Calculated properties

| crystal | space group | system | theory | remark | volume per atom [Å³ per atom] |
|---|---|---|---|---|---|
| monoclinic AlB$_{3}$N$_{3}$Sb | Cm, no. 8 | - | PET-OMat-S (machine-learned potential) | - | 12.6 |
| orthorhombic HfCoNiGa | Imm2, no. 44 | - | r²SCAN | doubtful: a missing or small moment may come from starting with too little spin, or none | 13.5 |
| tetragonal Sc$_{3}$CoIn$_{2}$ | P4/mmm, no. 123 | - | MACE-MPA-0 (machine-learned potential) | - | 20.1 |
| Cd4STe3 | Pmm2 | - | Stillinger-Weber (force field) | - | 31.5 |
| RbCdIrIBr3Cl2 | P1 | - | PET-MAD-S 1.6 (machine-learned potential) | - | 33.8 |
| monoclinic HfSnPt$_{2}$Se$_{8}$ | P2/m, no. 10 | under uniaxial strain of -1.2% in the [100] direction | MACE-MPA-0+D3(BJ) (machine-learned potential) | - | 22.9 |
| ScCo4Zn | F-43m | +4.5% uniaxial strain along [111] | rev-vdW-DF2 | - | 12.8 |
| orthorhombic Rh$_{6}$Cu$_{3}$SnSi$_{2}$ | Immm, no. 71 | - | HSE06 | - | 13.1 |